Simulation summary

RuSi (ruthenium monosilicide) [Pm3̄m], Y solute, rich limits from the elemental reference phases or the onset of spontaneous vacancy formation, neglecting secondary compound phases by DFT (r2SCAN) (remark: this method missed its lab check) -> equilibrium activation energy Q for diffusion via Si vacancies in the Ru-rich limit, measured from its lowest-energy site 2.66 eV, activation energy for Si-vacancy-mediated diffusion at equilibrium under Si-rich conditions, referenced to the most stable site 2.93 eV
IrSi (iridium monosilicide) [Pnma], La solute, rich limits from the elemental reference phases or the onset of spontaneous vacancy formation, neglecting secondary compound phases by RPBE on r2SCAN geometries (remark: the same calculation in r2SCAN missed its lab check; may not be converged with the cell's size; this route is in doubt) -> equilibrium activation energy Q for diffusion via Si vacancies in the Ir-rich limit, measured from its lowest-energy site 1.56 eV, activation energy for Si-vacancy-mediated diffusion at equilibrium under Si-rich conditions, referenced to the most stable site 4.47 eV
NiSi2 [Fm-3m], dissolved Pt, rich limits set by the pure elements or spontaneous vacancies, ignoring other compounds by DFT (r2SCAN) (remark: this method missed its lab check; may not be converged with the cell's size; this route is in doubt) -> equilibrium activation energy Q for diffusion via Si vacancies in the Ni-rich limit, measured from its lowest-energy site 2.16 eV, activation energy for Si-vacancy-mediated diffusion at equilibrium under Si-rich conditions, referenced to the most stable site 2.32 eV
TiSi (titanium monosilicide) [Pnma], Cu solute, rich limits from the elemental reference phases or the onset of spontaneous vacancy formation, neglecting secondary compound phases by RPBE on r2SCAN geometries (remark: the same calculation in r2SCAN missed its lab check; this route is in doubt) -> equilibrium activation energy Q for diffusion via Si vacancies in the Ti-rich limit, measured from its lowest-energy site 3.84 eV, activation energy for Si-vacancy-mediated diffusion at equilibrium under Si-rich conditions, referenced to the most stable site 5.32 eV
ZrSi₂ (zirconium disilicide) [Cmcm], Sb solute, rich limits from the elemental reference phases or the onset of spontaneous vacancy formation, neglecting secondary compound phases by DFT (r2SCAN) (remark: this method missed its lab check) -> equilibrium activation energy Q for diffusion via Si vacancies in the Zr-rich limit, measured from its lowest-energy site 0.84 eV, activation energy for Si-vacancy-mediated diffusion at equilibrium under Si-rich conditions, referenced to the most stable site 1.63 eV
TaSi₂ (tantalum disilicide) [P6₂22], In solute, rich limits from the elemental reference phases or the onset of spontaneous vacancy formation, neglecting secondary compound phases by optB86b-vdW on r2SCAN geometries (remark: the same calculation in r2SCAN missed its lab check) -> equilibrium activation energy Q for diffusion via Si vacancies in the Ta-rich limit, measured from its lowest-energy site 1.95 eV, activation energy for Si-vacancy-mediated diffusion at equilibrium under Si-rich conditions, referenced to the most stable site 2.63 eV
TiSi₂ (titanium disilicide) [Cmcm], Al solute, rich limits from the elemental reference phases or the onset of spontaneous vacancy formation, neglecting secondary compound phases by optB86b-vdW on r2SCAN geometries (remark: the same calculation in r2SCAN missed its lab check) -> equilibrium activation energy Q for diffusion via Si vacancies in the Ti-rich limit, measured from its lowest-energy site 0.71 eV, activation energy for Si-vacancy-mediated diffusion at equilibrium under Si-rich conditions, referenced to the most stable site 1.56 eV
NbSi₂ (niobium disilicide) [P6₂22], K solute, rich limits from the elemental reference phases or the onset of spontaneous vacancy formation, neglecting secondary compound phases by RPBE on r2SCAN geometries (remark: the same calculation in r2SCAN missed its lab check) -> equilibrium activation energy Q for diffusion via Si vacancies in the Nb-rich limit, measured from its lowest-energy site 1.74 eV, activation energy for Si-vacancy-mediated diffusion at equilibrium under Si-rich conditions, referenced to the most stable site 3.39 eV